DFT results

We ran PBEsol on HSE06 geometries on a regular Si-Si bond with added H (charge +1; 1.9 Å into the Si from the interface; nearest its centre are H at 0.3 Å, Si at 1.6 Å and Si at 1.6 Å) in a stack of SiO2 on Si(001) (model 2) (remark: atoms' shifts narrowly missed their lab check; one small model of the interface) and found that its average initial-state Si 2p BE shift due to the defect for 2 atoms 3.3 Å from its center is 0.55 eV, its average initial-state Si 2p BE shift due to the defect for 2 atoms 3.7 Å from its center is 0.43 eV, its defect-induced initial-state O 1s core-level shift for one atom 3.9 Å from the defect center is 0.39 eV, its defect-induced initial-state Si 2p core-level shift for one atom 4.1 Å from the defect center is 0.37 eV, its defect-induced initial-state Si 2p core-level shift for one atom 4.2 Å from the defect center is 0.39 eV and its defect-induced initial-state Si 2p core-level shift for one atom 4.4 Å from the defect center is 0.28 eV.